HfZrO4 (space group Cmmm), interstitial Au
functional: DD-RSH-CAM
distance from the Au atom to its nearest neighbour, O (charge +5): 1.95 Å
distance from the Au atom to its nearest neighbour, O (charge +4): 1.96 Å
distance from the Au atom to its nearest neighbour, O (charge +3): 1.96 Å
distance from the Au atom to its nearest neighbour, O (charge +1): 2.00 Å
distance from the Au atom to its nearest neighbour, O (charge -1): 2.35 Å

ferroelectric LiTaO3, Au interstitial
functional: DFT-r2SCAN
remark: this charge state isn't settled
distance from the Au atom to its nearest neighbour, O (charge 0): 2.17 Å

α-Ga2O3, Au interstitial
functional: DFT-r2SCAN
remark: the guest may have taken a host atom's site
distance from the Au atom to its nearest neighbour, O (charge +5): 1.99 Å
distance from the Au atom to its nearest neighbour, O (charge +4): 1.99 Å
distance from the Au atom to its nearest neighbour, O (charge +2): 2.07 Å